compound  case  theory  remark  result
acac_ad + CH$_3$CH$_2$OH_ad → Hacac_ad + CH$_3$CH$_2$O_ad on the (0001) surface of Ru  Hacac: acetylacetone (enol), acac: acetylacetonate  harmonic transition-state theory on RPBE//rev-vdW-DF2  -  log₁₀(k$_1$/s⁻¹), forward step, per site with θ = 1 for each adsorbed reactant, T = 200 °C 11.7; log₁₀(k$_1$/s⁻¹), forward step, per site with θ = 1 for each adsorbed reactant, T = 300 °C 11.8; log₁₀(k$_1$/s⁻¹), forward step, per site with θ = 1 for each adsorbed reactant, T = 400 °C 11.9; log10 of the reverse rate constant in s⁻¹ at 300 °C, per site at unit coverages 11.8
amorphous Si3N4 with 4.3 NH2 and 4.3 NH per nm²  (cyclopentadienyl)tris(dimethylamido)zirconium adsorbed, 1.16 nm² cell  r2SCAN+rVV10  one patch of a glass that a learned potential made; the slab has a lower form  shortest adsorbate–surface N–H distance (N of the adsorbate, H of the surface) 2.10 Å; sum of the Bader net atomic charges over the adsorbed molecule 0.00 e